First-principles data

Cl_O defect in a-In-Zn-O (In/Zn = 5/1)
functional: DFT-r2SCAN
remark: a learned potential made the glass; not checked against measurements; the sites that gave a value needn't be typical
standard deviation over sites of the reaction energy for filling the O vacancy from ½Cl2 (charge +2 when empty, +1 when filled, Fermi level at the CBM): 0.32 eV
standard deviation over sites of the reaction energy for filling the O vacancy from ½Cl2 (charge 0 when empty, +1 when filled, Fermi level at the CBM): 0.73 eV

chlorine substituting for oxygen in amorphous InGaZnO4 generated with a cooling rate of 3 K/ps
functional: HISS
remark: a learned potential made the glass; not checked against measurements
standard deviation over sites of the reaction energy for filling the O vacancy from ½Cl2 (charge 0 when empty, +1 when filled, Fermi level at the CBM): 0.58 eV
standard deviation over sites of the reaction energy for filling the O vacancy from ½Cl2 (charge +2 when empty, +1 when filled, Fermi level at the CBM): 0.74 eV

N_O in amorphous In-Ga-Zn-O (In:Ga:Zn = 3:1:1)
functional: DD-PBE0
remark: a learned potential made the glass; not checked against measurements, and a related check on crystals missed; the sites that gave a value needn't be typical
standard deviation over sites of the reaction energy for filling the O vacancy from ½N2 (charge +2 when empty, -1 when filled, Fermi level at the CBM): 1.00 eV

N_O in amorphous In-Ga-Zn-O (In:Ga:Zn = 4:2:3)
functional: DD-PBE0
remark: a learned potential made the glass; not checked against measurements, and a related check on crystals missed
standard deviation over sites of the reaction energy for filling the O vacancy from ½N2 (charge 0 when empty, -1 when filled, Fermi level at the CBM): 0.68 eV

N_O in amorphous In-Ga-Zn-O (In:Ga:Zn = 4:1:1)
functional: DFT-HSE06
remark: a learned potential made the glass; not checked against measurements, and a related check on crystals missed; the sites that gave a value needn't be typical
standard deviation over sites of the reaction energy for filling the O vacancy from ½N2 (charge +2 when empty, -1 when filled, Fermi level at the CBM): 0.58 eV